Task: estimate the DFT (r2SCAN) result for CaMgC4 (Cmmm) (remark: doubtful: the cell and its end members may not have kept one structure).
Answer: mixing enthalpy with respect to P42/mnm MgC₂ and P42/mnm CaC₂ 8.445 meV/atom